Q: What does r²SCAN give for the (112) facet of tetragonal AlCu3Se4 in I-42m, No. 121 (terminated by 4 Se over Cu3Al)?
A: The work function Φ is 6.2 eV.

Task: estimate the r2SCAN+rVV10 with HSE06 band edges result for a substitutional arsenic impurity at the selenium site (As(Se)) in monoclinic InSe.
Answer: transition level (-1/+1) above E_v 0.24 eV and transition level (-1/+1) below E_c 1.34 eV

Q: What does r²SCAN give for a dilute substitutional hafnium impurity at the vanadium site (Hf(V)) in tetragonal V8N in P42/mnm, No. 136 (remark: with a chemical potential of -0.03 eV for the replaced atom)?
A: The solution energy relative to the elemental solute is 0.40 eV.

Q: What does r2SCAN with HSE06 band edges give for the arsenic self-interstitial (As(i)) in monoclinic HfAs2O7 in P21/c, No. 14 (under the most favorable growth conditions for the defect) (remark: further charges may be stable)?
A: The defect formation energy ΔH_D,q (q = +3, E_F = E_V) is -5.49 eV, the defect formation energy ΔH_D,q (q = +2, E_F = E_V) is -3.41 eV, the defect formation energy ΔH_D,q (q = +1, E_F = E_V) is -0.06 eV, the defect formation energy ΔH_D,q (q = 0, E_F = E_V) is 3.85 eV, the defect formation energy ΔH_D,q (q = -1, E_F = E_V) is 7.62 eV and the defect formation energy ΔH_D,q (q = -2, E_F = E_V) is 12.44 eV.

Q: What does r²SCAN give for the (101) facet of tetragonal CrMo4Si3 in I4/mcm, No. 140 (terminated by Mo over Si)?
A: The surface formation energy is 2.4 J/m^2.

Task: estimate the r²SCAN result for a neutral sulfur vacancy (V(S)) in tetragonal CoCu2Sr2O2S2 in I4/mmm, No. 139 (S-rich limit).
Answer: unrelaxed E_form 3.59 eV and change in total magnetization 0.0 Bohr magnetons

Task: estimate the r2SCAN with HSE06 band edges result for a barium vacancy (V(Ba)) in orthorhombic Ti2Ba3O7 in Fmm2, No. 42 (8c (0, 0.18, 0.0)) (remark: further charges may be stable).
Answer: ZPL energy for electron capture by the -1 charge state 3.13 eV, relaxation energy E_rel (electron capture, initial charge -1) 1.15 eV, mean phonon energy E_ph for capture of an electron by the -1 charge state 54 meV, lower limit of the Huang-Rhys parameter for electron capture at q = -1 21.4, configuration-coordinate crossing-point barrier for electron capture by the -1 charge state 0.85 eV and luminescence peak if a centre of charge -1 captures an electron radiatively 1.98 eV

Q: What does HSE give for the (010) facet of orthorhombic SnZnCu2S4 in Pmn21, No. 31 (terminated by 2 S over 2 Cu, from the bulk band edges)?
A: The VBM depth below vacuum is 5.7 eV.
Experimentally, SnZnCu2S4 (I-4) has an ionisation energy of 5.28 eV (single crystal, XPS).

Q: What does r²SCAN give for the (0001) surface of SrRhTeO6 in P-31c (ending in half a plane of Sr over 3 O)?
A: The surface formation energy is 0.9 J/m^2.

Task: estimate the HSE result for antisite indium on the silicon sublattice (In(Si)) in monoclinic In2Li2SiSe6 in Cc, No. 9.
Answer: transition level (-1/+1) above E_v 0.73 eV and transition level (-1/+1) below E_c 1.73 eV

Task: estimate the r2SCAN+rVV10 result for the (10-1) facet of monoclinic Ba2SiTe2S2 in P21/m, No. 11 (terminated by Ba over Te).
Answer: displacement of surface barium atoms away from the middle of the slab -0.25 Å

Q: What does r²SCAN give for the (11-21) facet of hexagonal Ga3Au2PdMg3 in P-62m, No. 189 (terminated by Pd over Ga and, on the other side, terminated by 2 Au over 2 Mg)?
A: The mean surface energy γ is 0.91 J/m^2 and the average isotropic surface stress (positive = tensile) is 1.1 N/m.

Q: What does HSE give for the (11-20) surface of KAsF6 in R-3m (ending in 2 F over KAsF2, from the bulk band edges)?
A: The VBM depth below vacuum is 11.2 eV.

Task: estimate the r2SCAN with HSE06 band edges result for a substitutional fluorine impurity at the oxygen site (F(O)) in cubic HfCa6O8 in Fm-3m, No. 225 (Wyckoff position 24e at (0.22, 0, 0)) (remark: further charges may be stable).
Answer: unpaired-spin count for q = +1 0.00 and unpaired-spin count for q = 0 1

Q: What does r2SCAN with HSE06 band edges give for Sn on Bi's site in BiCu3S3 in P212121 (in the growth that favours it most)?
A: The defect formation energy ΔH_D,q (q = 0, E_F = E_V) is 1.42 eV and the defect formation energy ΔH_D,q (q = -1, E_F = E_V) is 1.49 eV.

Task: estimate the r2SCAN+rVV10 result for a neutral bismuth vacancy (V(Bi)) in hexagonal BiK3 in P63/mmc, No. 194 (Bi-rich limit).
Answer: unrelaxed E_form 2.64 eV